Computed values

Compound  System  Method  Remark  Result
TaCl5 adsorbed on bare AlN(10-10)  coverage 1.08 per nm², intact  r²SCAN+rVV10  partly dissociated, with a bond stretched by over 18%; at best metastable, as a reacted form is lower in r2SCAN+rVV10  shortest Cl(adsorbate)-Al(surface) bond length 2.21 Å; shortest Ta(adsorbate)-N(surface) bond length 2.05 Å; largest Ta-Cl bond length change, adsorbed minus free molecule 0.413 Å
AlCl3 on the Al-terminated (110) surface of Al3Ta precovered with 15.1 F/nm²  cell cross-section 1.4 nm^2  rev-vdW-DF2  the surface itself rearranges; the layer rearranges into a lower form than its reference; it may split as it lands; the search may have missed a lower arrangement of the layer; may include a further rebuilding of the surface  shortest adsorbate-to-substrate Cl–Al bond distance 2.25 Å; d_max(Al-Cl) within the adsorbate 2.31 Å